TlCl in Pm-3m; PET-MAD-S 1.6 (machine-learned potential); heat of formation: -1.20 eV per atom [experiment: formation enthalpy = -204.1 kJ/mol, or -1.058 eV/atom (298 K)]
Pt<sub>3</sub>Sb in No. 139, +0.75% shear strain between [100] and [001]; PBE; average distance from each atom to its closest neighbor: 2.797 Å; minimum first-shell coordination distance d<sub>min</sub> of Pt: 2.795 Å; distance from platinum to the furthest atom in its first coordination sphere: 3.111 Å